Calculated properties

The O_As–V_Ga center in cubic GaAs (in its lowest form at each charge) was studied in HSE06, where its (-/2-) charge transition level above the VBM equals 0.49 eV, its dε(-1/-2)/dP, referenced to the VBM equals -9 meV/GPa and its rate of change with pressure of E_C − E_T for the (-1/-2) level equals 127 meV/GPa.
Within ωB97M-V//ωB97X-D3(BJ), gaseous MoO2H (name: hydridodioxomolybdenum) is found to have a Mo 4d contribution to the orbital from which the electron is removed in vertical ionisation of 60 %, an O 2p contribution to the orbital from which the electron is removed in vertical ionisation of 22 %, a Mo 5s contribution to the orbital from which the electron is removed in vertical ionisation of 12 %, a fraction of the orbital vacated by vertical ionization not spanned by the occupied free-atom shells of 6 % and a hole-orbital RMS radius (vertical ionisation) of 1.4 Å.